{"formula": "Li2MgMnPd4", "sg": "R-3m", "case": "-2.4% biaxial strain in the (0001) plane", "xc": "DFT-PBEsol", "lattice parameter along the a axis [Å]": 4.176, "lattice parameter c [Å]": 21.38, "density [g cm⁻³]": 8.005, "mean nearest-neighbour distance [Å]": 2.566, "shortest Mg–neighbor distance in the first coordination shell [Å]": 2.591, "longest Mg–neighbour distance in the first coordination sphere [Å]": 2.685}
{"formula": "AuLa2As3Si3", "sg": "Amm2, no. 38", "case": "1 GPa", "xc": "DFT-PBEsol", "lattice parameter along the a axis [Å]": 4.236, "lattice parameter b [Å]": 4.080, "lattice parameter c [Å]": 22.11, "density [g cm⁻³]": 6.811, "mean nearest-neighbour distance [Å]": 2.565, "mean distance between the As site and its first-shell neighbors [Å]": 2.769}
{"formula": "WSnS4", "sg": "Imma", "case": "-0.5% uniaxial strain along [010]", "xc": "DFT-r2SCAN", "lattice parameter along the a axis [Å]": 6.775, "lattice parameter b [Å]": 7.570, "lattice parameter c [Å]": 10.68, "density [g cm⁻³]": 5.223, "mean nearest-neighbour distance [Å]": 2.436, "shortest Sn–neighbor distance in the first coordination shell [Å]": 2.622}
{"formula": "Nb2Co2SrO9", "sg": "Cmc21, no. 36", "xc": "PBE+U", "lattice parameter along the a axis [Å]": 23.74, "lattice parameter b [Å]": 5.610, "lattice parameter c [Å]": 5.549}
{"formula": "Ru", "case": "6 GPa", "expt.": "Ru (P63/mmc) at ambient pressure: density 12.2 g/cm³ (at STP); Ru (hexagonal, P63/mmc) at ambient pressure: a = 2.706, c = 4.281 Å", "xc": "DFT-PBEsol", "lattice parameter along the a axis [Å]": 2.674, "lattice parameter c [Å]": 4.229, "density [g cm⁻³]": 12.82, "mean nearest-neighbour distance [Å]": 2.618, "shortest Ru–neighbor distance in the first coordination shell [Å]": 2.618, "longest Ru–neighbour distance in the first coordination sphere [Å]": 2.674}
{"formula": "Fe2Dy3Si3", "sg": "Cmcm, no. 63", "xc": "DFT-PBE", "lattice parameter along the a axis [Å]": 4.080, "lattice parameter b [Å]": 10.52, "lattice parameter c [Å]": 13.59}
{"formula": "HfTa3C4", "sg": "Pm-3m", "xc": "DFT-PBE", "lattice parameter along the a axis [Å]": 4.516, "density [g cm⁻³]": 13.87, "mean nearest-neighbour distance [Å]": 2.258, "shortest C–neighbor distance in the first coordination shell [Å]": 2.258, "longest C–neighbour distance in the first coordination sphere [Å]": 2.258}
{"formula": "NbScPb2O6", "sg": "Amm2, no. 38", "case": "+0.5% [100] uniaxial strain", "xc": "DFT-PBEsol", "lattice parameter along the a axis [Å]": 8.073, "lattice parameter b [Å]": 5.785, "lattice parameter c [Å]": 5.884, "density [g cm⁻³]": 7.835, "mean nearest-neighbour distance [Å]": 2.032, "shortest Nb–neighbor distance in the first coordination shell [Å]": 1.865}
{"formula": "NdYO3", "sg": "P3m1, no. 156", "xc": "DFT-PBE", "lattice parameter along the a axis [Å]": 3.738, "lattice parameter c [Å]": 6.013, "density [g cm⁻³]": 6.415, "mean nearest-neighbour distance [Å]": 2.323, "shortest Y–neighbor distance in the first coordination shell [Å]": 2.222, "longest Y–neighbour distance in the first coordination sphere [Å]": 2.287}
{"formula": "HfSi5C4Ge2", "sg": "Pmm2", "case": "+0.8% biaxial strain in the (100) plane", "xc": "DFT-PBE", "lattice parameter along the a axis [Å]": 3.365, "lattice parameter b [Å]": 3.420, "lattice parameter c [Å]": 15.23, "density [g cm⁻³]": 4.853, "mean nearest-neighbour distance [Å]": 2.065, "shortest Ge–neighbor distance in the first coordination shell [Å]": 2.313}
{"formula": "Si4Ge3Sn", "sg": "Cm, no. 8", "case": "+2.4% [010] uniaxial strain", "xc": "DFT-PBE", "lattice parameter along the a axis [Å]": 13.38, "lattice parameter b [Å]": 4.133, "lattice parameter c [Å]": 6.972, "density [g cm⁻³]": 3.929, "mean nearest-neighbour distance [Å]": 2.438, "shortest Ge–neighbor distance in the first coordination shell [Å]": 2.400}
{"formula": "Al16Hf3Sr3", "sg": "C2/m, no. 12", "case": "-3% isotropic strain within the (001) plane", "xc": "DFT-PBE", "lattice parameter along the a axis [Å]": 27.02, "lattice parameter b [Å]": 4.357, "lattice parameter c [Å]": 7.625, "density [g cm⁻³]": 4.568, "mean nearest-neighbour distance [Å]": 2.682, "shortest Al–neighbor distance in the first coordination shell [Å]": 2.492}
{"formula": "GeSiO4", "sg": "C2", "xc": "DFT-PBEsol", "lattice parameter along the a axis [Å]": 4.981, "lattice parameter b [Å]": 8.892, "lattice parameter c [Å]": 8.459, "density [g cm⁻³]": 2.921, "mean nearest-neighbour distance [Å]": 1.649, "β (conventional cell) [deg]": 91.42}
{"formula": "Fe3RuW2", "sg": "Ama2, no. 40", "case": "+1% isotropic strain within the (010) plane", "xc": "DFT-PBEsol", "remark": "doubtful", "lattice parameter along the a axis [Å]": 7.805, "lattice parameter b [Å]": 8.096, "lattice parameter c [Å]": 4.805, "density [g cm⁻³]": 13.92, "mean nearest-neighbour distance [Å]": 2.458, "shortest W–neighbor distance in the first coordination shell [Å]": 2.736}
{"formula": "CrInBaF7", "sg": "C2/c, no. 15", "xc": "PBE+U", "lattice parameter along the a axis [Å]": 9.840, "lattice parameter b [Å]": 9.889, "lattice parameter c [Å]": 7.891, "β (conventional cell) [deg]": 126.0}
{"formula": "spinel Cr2FeS4", "case": "2 GPa", "expt.": "Cr2FeS4 (daubreeite, spinel type, Fd-3m) at ambient pressure: a = 9.966 Å (298 K, X-ray diffraction); Cr2FeS4 (daubréelite, Fd-3m) at ambient pressure: density 3.83 g/cm³", "xc": "DFT-PBE", "lattice parameter along the a axis [Å]": 9.822, "density [g cm⁻³]": 4.039, "mean nearest-neighbour distance [Å]": 2.293, "shortest S–neighbor distance in the first coordination shell [Å]": 2.257, "longest S–neighbour distance in the first coordination sphere [Å]": 2.382, "volume change [%]": -2.237}